DFT results

At the DFT-r2SCAN level, an O atom (bonded to 1 Ga and 2 Zn; 2.57 Å from the defect) at an O vacancy holding two H (charge 0; as two H on metals; the missing O was bonded to 2 Ga and 1 Zn; nearest metals Ga at 1.7 Å, Zn at 1.8 Å, Ga at 2.1 Å, Ga at 3.0 Å and Ga at 3.3 Å) in Ga-Zn-O in the amorphous phase (Ga:Zn at. ratio 2:1) (remark: such values missed their lab check; a learned potential made the glass) shows a ¹⁷O QCC (C_Q) of -4.50 MHz and an EFG tensor asymmetry of 0.86.
According to r2SCAN+rVV10, a C atom (in C2H6Al; bonded to 3 H and Al; C-Al 1.95 Å) of the adsorbed product of the step AlMe3 → AlMe2* + Me* on clean InAs(110) (coverage 0.64 per nm²) (remark: the product may have lower forms) has a r(C-H) of 1.09 Å and a Δz above the uppermost heavy atom of the adsorbate-free surface of 2.9 Å.